DFT results

bare wurtzite ZnO(10-10), ordered monolayer of the sulfonic acid C8H18O3S (R-SO3H → RSO3* + H*, R = octyl, H* on a surface anion), 3.98 molecules per nm², 2 per cell by optB88-vdW on rev-vdW-DF2 geometries (remark: not checked against measurements) -> grafting energy per molecule from the vapour onto the ungrafted surface (favourable when negative) -3.53 eV